First-principles data

Task: estimate the DFT-r2SCAN result for Ti$_{10}$ZnSb$_5$ (I422).
Answer: V$_{zz}$(Zn) 4.98 ×10²¹ V/m², (V$_{xx}$ − V$_{yy}$)/V$_{zz}$ at the Zn site 0.00, magnitude of e²qQ/h at the Zn site 14.7 MHz and highest NQR transition frequency for Zn 4.40 MHz

Task: estimate the DFT-r2SCAN result for RhAu2Zn2 (Cmmm).
Answer: V$_{zz}$(Rh) 2.87 ×10²¹ V/m², (V$_{xx}$ − V$_{yy}$)/V$_{zz}$ at the Rh site 0.41, V$_{zz}$(Zn) 1.47 ×10²¹ V/m², (V$_{xx}$ − V$_{yy}$)/V$_{zz}$ at the Zn site 0.02, magnitude of e²qQ/h at the Zn site 4.34 MHz and highest NQR transition frequency for Zn 1.30 MHz

Q: What does DFT-r2SCAN give for LaCuZn$_2$Al (Imm2)?
A: The V$_{zz}$(La) is 6.83 ×10²¹ V/m², the (V$_{xx}$ − V$_{yy}$)/V$_{zz}$ at the La site is 0.08, the magnitude of e²qQ/h at the La site is 34.0 MHz, the highest NQR transition frequency for La is 7.28 MHz, the V$_{zz}$(Cu) is 0.62 ×10²¹ V/m² and the (V$_{xx}$ − V$_{yy}$)/V$_{zz}$ at the Cu site is 0.14.

Q: What does DFT-r2SCAN give for Y$_2$Ir$_3$Pd$_2$B$_4$ (Fmmm)?
A: The V$_{zz}$(B) is 1.39 ×10²¹ V/m², the (V$_{xx}$ − V$_{yy}$)/V$_{zz}$ at the B site is 0.65, the magnitude of e²qQ/h at the B site is 1.36 MHz and the highest NQR transition frequency for B is 0.728 MHz.

Task: estimate the r2SCAN+rVV10 result for NaTl3Np2S6 (C2/m).
Answer: V$_{zz}$(Na) 0.69 ×10²¹ V/m², (V$_{xx}$ − V$_{yy}$)/V$_{zz}$ at the Na site 0.10, magnitude of e²qQ/h at the Na site 1.73 MHz and highest NQR transition frequency for Na 0.868 MHz

Q: What does DFT-r2SCAN give for Zr$_3$Rh$_2$Si$_4$ (C2/m)?
A: The V$_{zz}$(Rh) is 4.74 ×10²¹ V/m² and the (V$_{xx}$ − V$_{yy}$)/V$_{zz}$ at the Rh site is 0.67.

Task: estimate the r2SCAN+rVV10 result for Ba6As2PTe (P21/c).
Answer: V$_{zz}$(As) -4.84 ×10²¹ V/m², (V$_{xx}$ − V$_{yy}$)/V$_{zz}$ at the As site 0.96, magnitude of e²qQ/h at the As site 36.4 MHz, highest NQR transition frequency for As 20.8 MHz, V$_{zz}$(P) 2.40 ×10²¹ V/m² and (V$_{xx}$ − V$_{yy}$)/V$_{zz}$ at the P site 0.38

Q: What does DFT-r2SCAN give for MnNi$_6$Ga$_5$ (Cmmm)?
A: The V$_{zz}$(Mn) is 0.24 ×10²¹ V/m², the (V$_{xx}$ − V$_{yy}$)/V$_{zz}$ at the Mn site is 0.38, the magnitude of e²qQ/h at the Mn site is 1.89 MHz and the highest NQR transition frequency for Mn is 0.552 MHz.